First-principles data

At the r2SCAN on r2SCAN+rVV10 geometries level, 2H-MoSe2 (P63/mmc) with I on 6.25% of the Se sites (2.0×10²¹ cm⁻³) (bulk layered crystal, periodic array of neutral dopants, at the undoped r2SCAN+rVV10 lattice, no spin-orbit coupling) (remark: not checked against measurements) shows an energy of the conduction valley at 0.25 of the way from K to H relative to the band edge (undoped host) of 0.179 eV, a change on doping in the energy of the conduction valley at 0.25 of the way from K to H relative to the band edge of 0.238 eV, a depth of the valence valley at K below the valence band edge (undoped host) of 0.323 eV and a change on doping in the depth of the valence valley at K below the valence band edge of -0.016 eV. At the TASK on r2SCAN+rVV10 geometries level, iodine-doped 2H-MoSe2 (P63/mmc) at a doping level of 6.7×10²⁰ atoms/cm³ (2.08% Se-site substitution) (layered crystal in bulk form, neutral dopant superlattice, r2SCAN+rVV10 cell parameters of the undoped host, SOC excluded) (remark: not checked against measurements; its carriers are neither clearly free nor bound) shows an energy of the conduction valley at 0.25 of the way from K to H relative to the band edge (undoped host) of 0.032 eV, a depth of the valence valley at K below the valence band edge (undoped host) of 0.330 eV and a change on doping in the depth of the valence valley at K below the valence band edge of -0.013 eV.